isolated slab with 8 metal-atom layers built from bulk ferroelectric Pca21 Hf0.5Zr0.5O2 in the (011) orientation, polar axis: c, ordering: alternate Hf/Zr planes, surface substitution: O → 2 F, count on each face: 3 per 37 Å² cell | LDA on r²SCAN+rVV10 geometries (remark: not checked against measurements) | E_vac(P+ face) − E_vac(P− face): -0.32 eV
Pmn21-HfO2 (polar orthorhombic) as a freestanding (011) slab 5 cation layers thick, indexed using lattice parameters 3.4, 5.1 and 3.8 Å, applied biaxial strain of +1.5%, nothing adsorbed | PBEsol on r²SCAN+rVV10 geometries (remark: not checked against measurements; it may have no barrier to the lower form; only metastable) | E_vac(P+ face) − E_vac(P− face): 0.00 eV